## bare Si(001)-2×1, band of the symmetric Si-H stretch of SiH2 bonded to Si (one mode per cell) at the reacting site after the step Si2H6(g) → Si2H5* + H* (at the two atoms of one dimer (bare Si and bare Si)), computational cell 2.4 nm² in area
r2SCAN+rVV10 results
remark: the product may have lower forms
ν̃_harm: 2187 1/cm
anharmonic frequency (Morse estimate): 2103 1/cm
harmonic frequency with H replaced by D: 1566 1/cm